First-principles data

crystal & symmetry & case & theory & remark & result \\
\hline
amorphous-phase In$_2$O$_3$ & - & In atom (neighbours O at 2.05, 2.06, 2.19 and 2.48 Å; H at 1.82 Å; nearest metal In at 3.14 Å; 1.82 Å from the defect) at an O vacancy holding two H (charge +2; as one H on metal and a hydroxyl; the missing O was bonded to 4 In; nearest metals In at 2.0 Å, In at 2.3 Å, In at 2.4 Å, In at 2.9 Å and In at 4.0 Å) & LAK ΔSCF on r2SCAN geometries & not checked against measurements; a learned potential made the glass; without the cell's charged background, about 0.2 eV higher per unit of positive charge & XPS chemical shift ΔE$_b$ of the In 3d level relative to its mean in the defect-free film 0.67 eV \\
reaction Ru(dmpd)2* → Ru(dmpd)* + dmpd* on Ru(0001) precovered with 1.3 dmpd per nm² & - & 1.59 nm² cell, dmpd: 2,4-dimethylpentadienyl & harmonic transition-state theory on rev-vdW-DF2 & this method missed its lab check on clean surfaces' barriers; any barrier to entering the layer is left out; the saddle is mainly another motion than the bond's breaking; may be too fast, as any rise to the separated fragments isn't counted & log10 of the reactive sticking coefficient at 300 °C, neglecting site blocking by the layer -4.6 \\
bare iridium (111) substrate & - & band of the bend of CH bonded to two C, Ir and Pt (mixed with the C-C stretch of CH bonded to two C and Pt; wag of CH2 bonded to C and Ir; the 4th highest in wavenumber of 5 such; one mode per cell) at the reacting site after the step Pt(MeCp)Me3 → C9H15Pt* + H* (Pt(MeCp)Me3 dissociates at a C-H bond of the ring's methyl), supercell cross-section 1.0 nm² & r2SCAN+rVV10 & such values missed their lab check in r2SCAN+rVV10; the product may have lower forms & harmonic frequency 1017 1/cm \\
alpha-cristobalite SiO$_2$ (101) surface carrying 4.9 × 10¹⁴ single silanols/cm² & - & band of the bend of OH bonded to Si (mixed with the Si-O stretch of OH bonded to Si; motion of the slab's own bonds; 3 modes per cell) at the reacting site after the step O-SiMe3* + AlMe3 → O-AlMe2* + SiMe4 (earlier: SiMe3(NMe2) binds at O-H and loses NMe2 as HNMe2), supercell cross-section 1.6 nm² & GGA-PBEsol & not checked against measurements; the product may have lower forms; rough, from few k-points & in-plane infrared intensity I$_x$ + I$_y$ per cell 410 km/mol \\
solid Ba(C11H14F6NO3)2 (C11H14F6NO3 has SMILES CCOCCOCCN=C(C=C([O-])C(F)(F)F)C(F)(F)F) & - & molecular crystal, space group P21, 4 formula units per primitive cell & PBE0-D4//rev-vdW-DF2 & the same calculation in rev-vdW-DF2 missed its lab check on differences between like compounds & ΔE$_{sub}$ (static, no vibrations) 153.7 kJ/mol; sublimation enthalpy at 298 K from the static energy with a −2RT correction 148.8 kJ/mol; D4 contribution to ΔE$_{sub}$ (static) 161.9 kJ/mol \\
c-silicon & - & As-S pair (As$_{\mathrm{Si}}$–S$_{\mathrm{Si}}$), charge +1, C3v symmetry, atom: the defect's S, with 3 Si as neighbours & r²SCAN & - & Einstein frequency along the stiffest axis (all other atoms fixed) 315 1/cm; single-atom vibrational frequency along the axis of intermediate stiffness with all other atoms frozen 311 1/cm; Einstein-oscillator wavenumber ν̃_E for one atom vibrating along its axis of smallest force constant in an otherwise rigid lattice 153 1/cm; Einstein frequency along the stiffest axis (all other atoms fixed, 64-site supercell, single k-point) 316 1/cm \\
3C-SiC(001)-2×1 with H on all other surface sites & - & reaction H(g) + NH2* → NH* + H2(g) (abstraction by a radical) at a surface Si atom, H* on an Si next to the site, 1.52 nm² cell & transition-state theory on r2SCAN+rVV10 & this method missed its lab check on barriers & log₁₀ of the rate of crossing the barrier from the gas, per free site, in s⁻¹, at p = 1 Torr and T = 1100 °C 4.2; log₁₀ of the rate of crossing the barrier from the gas, per free site, in s⁻¹, at p = 1 Torr and T = 1350 °C 4.3; log₁₀ of the rate of crossing the barrier from the gas, per free site, in s⁻¹, at p = 1 Torr and T = 1600 °C 4.4 \\
a-GaZnO (Ga:Zn = 1:1) & - & O atom (bonded to 2 Ga and 1 Zn; 3.16 Å from the defect) at interstitial H (charge -1; as a hydroxyl; nearest metals Zn at 2.5 Å, Zn at 2.6 Å, Zn at 3.0 Å, Ga at 3.0 Å and Zn at 3.2 Å) & r²SCAN & such values missed their lab check; a learned potential made the glass; metals trap two of the electrons & ¹⁷O quadrupole coupling constant (C_Q) 5.94 MHz; η (EFG) 0.19 \\
α-alumina & - & N-Si pair (N$_{\mathrm{O}}$–Si$_{\mathrm{Al}}$), charge -2, C1 symmetry, local vibrational mode: the only one, shared by the defect's N and Si & r²SCAN & its lab check passed, but had no case like this & harmonic vibrational frequency 997 1/cm; ω$_{harm}$ (defect ²⁸Si → ³⁰Si) 990 1/cm; harmonic LVM frequency (defect nitrogen as ¹⁵N instead of ¹⁴N) 975 1/cm \\
molybdenum (Mo) & Im$\bar{3}$m & O_i–O_i defect pair, 108-site supercell, 3.87 Å apart, sharing 1 host neighbour, one O beside 4 Mo, one O beside 5 Mo & r²SCAN & - & change in total relaxation volume on association of the two defects 0.1 Å³; greatest distance moved by a host atom 0.40 angstrom; lower of the 2 distinct O Bader charges -1.26 e; Bader charge on O (higher of 2 distinct values) -1.25 e; shortest O-Mo interatomic distance, lower of 2 distinct values 1.93 angstrom; minimum O–Mo separation (largest of its 2 different values) 1.97 angstrom \\
short-circuited VN(111)/wz-GaN(0001)/VN(111) heterostructure with each electrode terminated by its V plane & - & film with 8 cation planes, rocksalt VN coherently strained to it, no domain walls & spin-polarized r2SCAN+rVV10 on geometries relaxed without spin & the same calculation in HSE06 missed its lab check; an interface reacted; carriers spilled into the film in r2SCAN+rVV10, so barriers and fields reflect a pinned band edge, not the interface; in GaN, electron barriers came out too high and hole barriers too low & Schottky barrier for electrons Φ$_{Bn}$ (P away from the contact) -0.73 eV; φ$_{Bn}$ at the interface where P points from the film into the electrode 1.46 eV; hole Schottky barrier height with polarization pointing away from the interface 3.01 eV; depth of the valence-band maximum below the electrode Fermi level (P toward the interface) 0.81 eV \\
monoclinic hafnium oxide & P2$_1$/c & Nb-Sc pair (Nb$_{\mathrm{Hf}}$–Sc$_{\mathrm{Hf}}$), charge +1, spin 1/2, about C1 symmetry, nucleus: Hf with 7 O at 2.05 to 2.23 Å, 2.23 Å from the atom with the most spin & r2SCAN on HSE06 geometries & the isotropic part lacks core polarization & isotropic hyperfine coupling constant of ¹⁷⁷Hf -15.2 MHz; dipolar ¹⁷⁷Hf hyperfine coupling constant T (A∥ = a$_{iso}$ + 2T) -0.51 MHz \\